DFT results

Crystal & Symmetry & System & Method & Remark & EA [eV] & observed \\
\hline
Li2PtH6 & Fm-3m & (111) surface, 11.4 Å film & optB88-vdW & - & 3.09 & - \\
O6 Ta2 Zn1(100) surface & No. 44 & slab thickness = 11.3 Å & HISS & - & 2.58 & - \\
Mn1 O4 Ti1(001) surface & No. 13 & slab thickness = 9.7 Å & r²SCAN+rVV10 & not the ground state & 5.87 & - \\
Cl2 I4 Rb2 Zr1(001) surface & No. 12 & slab thickness = 19.2 Å & hybrid DFT (HSE06) & - & 3.30 & - \\
Sr2MgS3 & P-3m1 & (10-10) surface, 10.5 Å film & hybrid DFT (HSE06) & - & 2.60 & - \\
O3 Sn1 Ta1(100) surface & No. 5 & slab thickness = 10.3 Å & HSE12 & - & 4.58 & - \\
Br4 I2 Rb2 Ti1(010) surface & No. 12 & slab thickness = 15.0 Å & DFT-PBEsol & - & 4.83 & - \\
Al1 As1 In2 N2(100) surface & No. 44 & slab thickness = 9.2 Å & r²SCAN+SOC & - & 4.51 & - \\
Cs1 H2 O2 P1(100) surface & No. 62 & slab thickness = 12.7 Å & hybrid DFT (HSE06) & - & 0.61 & - \\
Ga3Al2N2P3 & I-4m2 & (100) surface, 7.2 Å film & vdW-DF3-opt2 & - & 4.54 & - \\
Cs2MgBr4 & I4/mmm & (100) surface, 10.7 Å film & DFT-PBEsol & - & 2.00 & - \\
elpasolite K$_{2}$NaCrF$_{6}$(110) surface & - & slab thickness = 11.7 Å & hybrid DFT (HSE06) & - & 1.76 & - \\
Se4 Sn1 Zr1 & - & 2D form & DFT (LDA) & doubtful & 4.86 & - \\
Bi1 Cl1 O2 Sr1(010) surface & No. 11 & slab thickness = 8.4 Å & HSEsol & - & 1.94 & - \\
Br2 K1 Li1(010) surface & No. 63 & slab thickness = 7.2 Å & hybrid DFT (HSE06) & - & 2.34 & - \\
Ag1 Br1 H3 N1(010) surface & No. 11 & slab thickness = 5.9 Å & HISS & - & 2.02 & - \\
Hg1 S3 Te2 Zn4(11-20) surface & No. 160 & slab thickness = 8.1 Å & DFT-PBEsol & - & 4.06 & - \\
Cd2 Se1 Te1(010) surface & No. 8 & slab thickness = 4.5 Å & hybrid DFT (HSE06) & - & 3.24 & - \\
SrW2O6 & C2/m & (010) surface, 8.8 Å film & DFT-PBEsol & - & 4.34 & - \\
MnGeO3 & C2/c & (001) surface, 7.7 Å film & DFT (r2SCAN) & not the ground state & 4.55 & - \\
O5 V2 & No. 12 & 2D form, thickness of 2 layers & HSE06+D3 & - & 6.27 & O5 V2 (Pmmn): electron affinity 6.46 eV \\
Cl2 F1 Rb1(110) surface & No. 123 & slab thickness = 11.2 Å & WC & - & 3.74 & - \\
Cd1 S1 Se2 Zn2(100) surface & No. 119 & slab thickness = 4.0 Å & DFT (r2SCAN) & - & 3.30 & - \\
In2AlPAs2 & P-3m1 & (10-10) surface, 6.7 Å film & mTASK & - & 3.99 & - \\
Br1 Sb1 Sr2(101) surface & No. 141 & slab thickness = 11.6 Å & DFT (r2SCAN) & - & 1.45 & - \\
LiLa2O3H & Immm & (010) surface, 5.6 Å film & N12-SX & - & 1.34 & - \\
Ac2 Br2 Si1 & No. 164 & 2D form, thickness of 3 layers & rVV10 & - & 4.35 & - \\
Ca2MgS3 & P-3m1 & (11-20) surface, 9.7 Å film & DFT (r2SCAN) & - & 2.11 & - \\
Br2 Cl4 Rb2 Zr1(010) surface & No. 12 & slab thickness = 3.6 Å & r²SCAN+SOC & - & 3.38 & - \\
K1 Li1 Te2 Zn1(110) surface & No. 12 & slab thickness = 8.3 Å & DFT-PBEsol & - & 2.58 & - \\
CdI2-type CoBr$_{2}$ & - & 2D form, thickness of 4 layers & rVV10 & - & 5.80 & - \\
C2 Si1 Ti1(010) surface & No. 26 & slab thickness = 11.9 Å & SCAN & - & 3.33 & - \\